Simulation summary

At the optB86b-vdW level, a 2D form of SnGeBi4Te8 (remark: doubtful) shows a conduction band minimum below the vacuum level of 5.0 eV.
At the LDA level, a sheet of Bi2Sb2SeS2Te3 shows a conduction band minimum below the vacuum level of 5.1 eV.
At the PBE0@PBE level, a 2D form of lead iodide shows a conduction band minimum below the vacuum level of 3.3 eV.
According to PBEsol, a 2D form of GeBi2Te4 has a conduction band minimum below the vacuum level of 4.2 eV.